Simulation summary

Within DFT-HSE06, the (10-10) facet of Zr-Ir-Au-Al compound Zr3Ir2AuAl3 (P-62m) (film 12.6 angstroms in thickness) is found to have a calculated band gap of 0.0 eV.